First-principles data

formula & symmetry & system & functional & remark & result \\
\hline
GeSi2 & C2/m, No. 12 & (100) surface plane, 11.7 Å film with H-terminated surfaces & DFT (PBEsol) & - & calculated lowest direct band-gap energy E_dir 0.860 eV \\
NaLiTaNbO6 & R3 & - & DFT (PBE) & - & calculated widest gap in the density of states around E_F 3.207 eV; calculated occupied-unoccupied gap 3.207 eV \\
CdMnTe2 & P-3m1, No. 164 & - & DFT (PBE) & without LO-TO splitting & maximum zone-center phonon frequency (no LO-TO splitting) 149 1/cm \\
Ga4Al2P5As & Cm, No. 8 & Sn-for-Ga substitution (site 1 of 4), doped with 25% tin & DFT (LDA) & - & calculated widest gap in the density of states around E_F 0.689 eV; calculated occupied-unoccupied gap 0.000 eV \\